Calculated properties

HSE06 hybrid DFT run on PbBiO2F (space group P21/m, No. 11), uniaxial [001] strain of +0.75% finished: calculated smallest direct gap = 3.401 eV
DFT (PBEsol) run on Lu4SnN2S (space group P-6m2, No. 187) finished: bulk modulus = 124 GPa
WC run on Ba2RhNbO6 (space group Fm-3m, No. 225) (remark: doubtful: it includes the strain energy of another functional's geometry) finished: formation energy = -2.49 eV per atom
SevenNet-0 (machine-learned potential) run on NiZnSi (space group Pmmm, No. 47) finished: formation energy = -0.30 eV per atom
DFT-LDA run on SrMgCuGa (space group R3m, No. 160) finished: volume = 22.5 Å³ per atom
HISS run on Au4Si (space group Im-3m, No. 229) finished: calculated band gap = 0.00 eV
DFT (PBEsol) run on NaSr2AcTeSe3 (space group Pm, No. 6) finished: volume = 31.0 Å³ per atom
r2SCAN meta-GGA run on BaSr2CaTe4 (space group P2/m, No. 10) finished: hole mass (harmonic mean over directions) = 0.386 m_e
r2SCAN meta-GGA run on SrSn5Te6 (space group C2/m) finished: formation energy = -0.53 eV per atom
r2SCAN meta-GGA run on Ga4Te3SSe2 (space group Cm, No. 8) finished: electron effective mass = 0.38 electron masses
LAK run on MoCu2Al (space group P4/mmm) finished: density of states within about 0.2 eV of the Fermi level = 0.472 states/eV per atom, mean Fermi velocity = 3.785 10⁵ m/s
HSE06 hybrid DFT run on HfOsP (space group P-62m, No. 189), lattice fixed to that of TiOsP finished: density of states within about 0.2 eV of the Fermi level = 0.426 states/eV per atom
PET-OMAD-S (machine-learned potential) run on LaTaSi3 (space group P63/mmc, No. 194) finished: lowest optical phonon at the zone centre (negative if imaginary) = 83.14 cm⁻¹
MS-B86bl run on MgPd5P (space group P4/mmm, No. 123) finished: calculated band gap = 0.00 eV
DFT (PBEsol) run on MnAlSn (space group Pnma, No. 62) finished: formation energy = 0.03 eV per atom
HSE06 hybrid DFT run on Nb9Fe2Ru (space group C2/m, No. 12) finished: density of states within about 0.4 eV of the Fermi level = 0.469 states/eV per atom